Simulation summary

surface reaction SiF3I_ads → SiF3_ads + I_ads on CoSi(100), Co/Si termination by harmonic transition-state theory on r2SCAN+rVV10//rev-vdW-DF2 (remark: the same calculation in rev-vdW-DF2 missed its lab check on barriers; the slab's lower magnetic state isn't used) → log10 k_fwd (s⁻¹) at 200 °C 10.0, log10 k_fwd (s⁻¹) at 300 °C 10.4, log10 k_fwd (s⁻¹) at 400 °C 10.7, 300 °C reverse rate constant per site at unit coverages, log10(k/s⁻¹) -1.6, log10 of the reaction probability per incident gas molecule at 300 °C 0.0
Rh(CCHCHCHCH)(C2H4)2 (with cyclic CCHCHCHCH) adsorbed on the Rh(211) slab by rev-vdW-DF2 → shortest bond from adsorbate Rh to surface Rh 2.65 Å, shortest C–Rh bond length between adsorbate and surface 2.08 Å, shortest H–Rh bond length between adsorbate and surface 1.94 Å, longest intra-adsorbate Rh-C bond length 2.21 Å, C-H bond length of the adsorbed species 1.15 Å, longest C-C bond length in the adsorbate 1.49 Å
In on Ta's site in amorphous Ta4N5, mean over sites by r2SCAN (remark: not checked against measurements; a learned potential made the glass) → substitution energy relative to bulk In and bulk Ta 3.06 eV
h-boron nitride, Al_B defect by G₀W₀@r2SCAN + r2SCAN+rVV10 relaxation energies (remark: may be too deep; the host's gap may be too narrow; the carriers may be the host's own; not converged with the cell's size; not checked against measurements) → transition level ε(0/-2) measured from the VBM 5.60 eV
dissociation of aqueous [In(C5H7O2)(H2O)4]²⁺ into [In(C5H7O2)(OH)(H2O)3]⁺ and H⁺, ligand, in any protonation state: acetylacetonate by ωB97M-V/SMD//B3LYP-D4 with 12 explicit outer waters plus a DLPNO-CCSD(T) correction found without them (remark: the same calculation in ωB97M-V/SMD missed its lab check; the method's mean absolute error on like measurements is 1.9 log units) → dissociation constant (pKa, 25 °C) 4.4
bcc metallic lithium by PBEsol (remark: not checked against measurements) → square of the Drude plasma energy, (ħω_p)² 45.2 eV²
In-Ga-Zn oxide (amorphous, 1:1:4 metal atomic ratio), Ga atom (bonded to 4 O; 3.05 Å from the defect) at interstitial H (charge -1; as a hydroxyl; nearest metals Zn at 2.4 Å, Zn at 2.6 Å, Zn at 2.6 Å, Ga at 2.7 Å and In at 2.7 Å) by r2SCAN (remark: not checked against measurements; a learned potential made the glass; the structure isn't a minimum in HSE06; it may ionize in a larger cell; metals trap two of the electrons, and in HSE06 such forms are almost never as stable as charge +1; without the cell's charged background, about 0.2 eV higher per unit of positive charge; with the core hole its sign may differ) → Ga 1s BE shift (initial state only) vs. mean Ga BE of the defect-free film 0.01 eV, Ga 1s BE shift (initial state only, same atom, defective minus pristine) 0.02 eV
Ca3Ga5 [Cmcm], r2SCAN structure, axes a < b < c by r2SCAN+SOC + Boltzmann transport with a constant mean free path (remark: the same calculation in r2SCAN missed its lab check; so anisotropic that a polycrystal's value can lie far from the mean) → initial slope dρ_H/dB of the ordinary Hall resistivity for B ∥ a at 295 K (negative if electron-like) -0.948 ×10⁻¹⁰ m³/C, initial slope dρ_H/dB of the ordinary Hall resistivity for B ∥ b at 295 K (negative if electron-like) 8.43 ×10⁻¹⁰ m³/C, low-field ordinary Hall coefficient RH at 295 K for B ∥ c 7.12 ×10⁻¹⁰ m³/C, directional mean of the ordinary Hall coefficient for ωcτ ≪ 1 at 295 K (RH < 0 for electrons) 4.87 ×10⁻¹⁰ m³/C
SiHOC(CF3)(CHC(CF3)(O))_ad → hfac_ad + SiH_ad at the iridium (211) surface, hfac: hexafluoroacetylacetonate by harmonic transition-state theory on r2SCAN+rVV10//rev-vdW-DF2 (remark: the same calculation in rev-vdW-DF2 missed its lab check on barriers) → log10 k_fwd (s⁻¹) at 200 °C 4.6, log10 k_fwd (s⁻¹) at 300 °C 6.1, log10 k_fwd (s⁻¹) at 400 °C 7.1, 300 °C reverse rate constant per site at unit coverages, log10(k/s⁻¹) 1.5
H interstitial defect in the vicinity of the monoclinic HfO2(001)/a-SiO2 interface, 0.9 Å into the amorphous SiO2 from interface 1, bonded to 1 O at charge +1, bonded to 1 Si at charge -1, Fermi level at the VBM of monoclinic HfO2, against H2 molecules by r2SCAN (remark: one site in one model; the H stays a proton, with its electrons on the stack's own atoms; not checked against measurements) → defect formation energy in charge state 0 2.13 eV
gaseous Ga(CH2Ph)Cl2, name: (benzyl)dichlorogallium by ωB97M-V//ωB97X-D3(BJ) → C 2p character of the vertically ionized orbital 88 %, Cl 3p character of the vertically ionized orbital 4 %, RMS radius of the vertically ionized orbital 2.2 Å
gas-phase ion-pair formation e⁻ + dmp → (CH3)2NCH2CH2⁺ (rearranged) + CH2⁻ + e⁻, parent molecule: 3-dimethylaminopropyl radical by r2SCAN-D4//ωB97X-D3(BJ) (remark: not checked against measurements) → minimum energy thermochemically required for the reaction at 0 K 8.23 eV
monoclinic HfO2 [P21/c], N on O's site next to interstitial H, on the O site with 3 Hf neighbours at a mean 2.08 Å, net spin 1 μB at charge +3 and 0 μB at charge +2, in a metastable form at charge +3 by HSE06 (remark: it has rearranged away from the named sites; one charge is never the lowest (negative U); the pair isn't bound at some charges; such energies were too low in their lab check) → vertical PL energy, conduction band electron captured by the defect at q = +3 3.72 eV
gas-phase dissociation InH3(NCMe) → InH2(NCMe) + H, NCMe: acetonitrile by ωB97M-V//ωB97X-D3(BJ) (remark: not checked against measurements) → bond strength (BDE, 0 K) 3.17 eV
NH2/NH-terminated a-Si3N4 (4.3 NH2 nm⁻², 4.3 NH nm⁻²), surface N atom (bonded to 2 H and Si, and to Zr of the adsorbate; 0.1 Å above the adsorbate-free surface's top heavy atom) beside intact adsorbed ZrCl4, areal coverage of 0.86 per square nanometer by r2SCAN on r2SCAN+rVV10 geometries (remark: one small patch, and a learned potential made the glass; the surface is metastable, as it has a lower form) → initial-state Bader charge of N (no core hole) -1.62 e, N Bader charge (core-hole state, incl. hole charge) -1.47 e
P4mm PbZr0.5Ti0.5O3(001) ferroelectric capacitor with NiO2-terminated LaNiO3(001) top and bottom electrodes in short circuit, 17 cation planes thick, ending in PbO, ordered alloy, cubic perovskite LaNiO3 strained to fit the film, abrupt single-domain model by r2SCAN+rVV10 (remark: not checked against measurements; the electrode is strained by up to 5.1%; carriers spilled into the film in r2SCAN+rVV10, so barriers and fields reflect a pinned band edge, not the interface) → bulk-normalized out-of-plane polarization at the film's midplane 88 %
silicon-alloyed rutile TiO2 containing 1 Si in place of Ti per 8 formula units, (101)-oriented film fully strained on RuO2, P-1 symmetry, axes of the ideal rutile cell by r2SCAN+rVV10 (remark: not checked against measurements) → cell parameter a 4.583 Å, cell length b 4.466 Å, unit-cell dimension c 2.926 Å, V/f.u. 29.95 Å^3, maximum angular distortion of the unit cell from 90° 0.2 °
the reaction CH3CH2CH3* → CH3CH2CH2* + H* on Si-terminated tetragonal MoSi2(112) by harmonic transition-state theory on optB88-vdW//rev-vdW-DF2 (remark: the same calculation in rev-vdW-DF2 missed its lab check on barriers) → log10 k_fwd (s⁻¹) at 200 °C -3.0, log10 k_fwd (s⁻¹) at 300 °C -0.4, log10 k_fwd (s⁻¹) at 400 °C 1.4, 300 °C reverse rate constant per site at unit coverages, log10(k/s⁻¹) -6.1, log10 of the reaction probability per incident gas molecule at 300 °C -12.3
gaseous Rh(PF3)⁻, singlet, anion of: (trifluorophosphine)rhodium by ωB97X-D3(BJ) → stockholder (Hirshfeld) charge on Rh -0.44 e, Hirshfeld (stockholder) charge on the trifluorophosphane ligand -0.56 e
gas-phase Co(CO)(OH2)⁺ production via e⁻ + Co(CO)(NO)(OH2) → Co(CO)(OH2)⁺ + NO + 2e⁻ by ωB97M-V//ωB97X-D3(BJ) (remark: not checked against measurements; unsure, as CCSD(T) disagrees; spin-contaminated) → minimum energy thermochemically required for the reaction at 0 K 7.45 eV
wurtzite beryllia [No. 186], S_O defect by r2SCAN → closest sulfur–beryllium distance, charge state +1 1.95 Å, magnitude of the S displacement from its lattice site for defect charge +1 0.04 Å, closest sulfur–beryllium distance, charge state -2 1.90 Å, magnitude of the S displacement from its lattice site for defect charge -2 0.10 Å
gaseous RhMe, name: methylrhodium by PBE0-D3(BJ)//ωB97X-D3(BJ) (remark: the singlet is spin-contaminated, so the true gap may differ much; a ground state's spin is unsure) → singlet energy relative to the triplet (without ZPE) 0.22 eV
reaction CN* → C* + N* on Si-terminated CoSi2(111) precovered with 16.1 Si per nm², slab area 1.12 × 10⁻¹⁴ cm² per cell by optB88-vdW//rev-vdW-DF2 (remark: the same calculation in rev-vdW-DF2 missed its lab check on clean surfaces' barriers; the saddle has no imaginary mode on a rigid slab; the surface itself rearranges) → barrier height from the adsorbed reactant to the transition state 1.83 eV, change in transition-state energy from the clean surface, with both energies relative to the gas -0.56 eV
hydroxylated monoclinic ZrO2(-111), with 4.5 bridging OH per nm², reaction MoCl5 → MoCl4* + Cl* at a full inhibitor layer of butylphosphonic acid (bound by BuPO3H2 + OH* → PC4H10O3* + H2O; 4.5 per nm²), less one molecule per cell,, 1.33 nm² cell by r2SCAN+rVV10 (remark: an unconfirmed saddle; the reference layer relaxed to a lower form) → reacting Mo···O separation at the transition state 2.06 Å, reacting Cl···Zr separation at the transition state 2.70 Å, reacting Mo···Cl separation at the transition state 2.53 Å, reacting O···Zr separation at the transition state 2.88 Å